Computed values

[GGA-PBEsol] BaPd2Al9 in P6/mmm, neutral Al-on-Pd antisite, 24-atom cell, from the pure elements: E_f = 3.33 eV
[r²SCAN] Zn6SSe2Te3 in #156, neutral V_Zn (site 1 of 6), 36-atom cell, from the pure elements: E_f = 2.49 eV
[GGA-PBEsol] BiSO in I4/mmm, (100) surface, 5.9 Å film: E_surf = 0.74 J/m2
[GGA-PBEsol] In2Si2O7 in C2/m, Se substituting for In, 1 in 6: M_tot per cell = 1 μB, largest single-site spin moment (m_max) = 0.372 μB